N12 gives Bi4 Ga5 In1 P2 [#156] a DOS within ~0.4 eV of EF of 0.206 states/eV per atom.
HSE12 gives F6 Mg1 Mn1 [#225] (spin-parallel state) a maximum site-projected spin moment of 2.520 μ_B.
PET-OMat-S (machine-learned potential) predicts that As1 Pd5 V1 [#123] has a bulk modulus K of 151 GPa.
PET-OMAD-S (machine-learned potential) predicts that Cd1 Hg2 Mg1 S4 [#25] has a minimum optical phonon frequency ω_min at the Γ point (imaginary modes negative) of 26.56 cm-1.